Calculated properties

Compound  Case  Method  Remark  Indium-115 quadrupolar coupling C_Q [MHz]
non-crystalline InGaZnO$_{4}$  In atom (bonded to 5 O; to 6 O without the defect; 3.46 Å from the defect) at interstitial H (charge -1; as H on metal; nearest metals Zn at 1.7 Å, Zn at 1.7 Å, Ga at 2.2 Å, In at 2.8 Å and In at 3.0 Å)  LAK on r²SCAN geometries  such values missed their lab check, which had only other elements; a learned potential made the glass; usually not the lowest form at this charge  253